First-principles data

LiZn6Mo16TcO56 (11-1) (P1, triclinic) was studied in r²SCAN (remark: may be polar), where its surface energy equals 0.3 J/m2.

The (10-12) surface of BPO4NH3 (P3) was studied in r2SCAN+D4, where its surface energy equals 0.8 J/m2.

Within r²SCAN, BaCa2O3 (01-13) (P-3m1, trigonal) is found to have a surface energy of 0.7 J/m2.

Within r²SCAN, ScGeBi (010) (Cmcm, orthorhombic) is found to have a surface energy of 0.1 J/m2.